First-principles data

Crystal, Case, Method, Remark, Migration barrier of the pair of substitutional Ta and a vacancy on Ru sites (along [2-1-10]) [eV], Migration barrier of the pair of substitutional Ta and a vacancy on Ru sites (along [01-10]) [eV]
Ta diffusion along the coincidence interface of Ru(0001) with Ta-terminated WC-type TaN(0001), "surface cell ratio 16:13, misorientation 13.9°, ε1 = 2.2% and ε2 = 2.2% in TaN", RPBE, "the same calculation in r2SCAN missed its lab check; an idealized interface; metastable, as the host can rebuild around the defect", 2.35, 2.35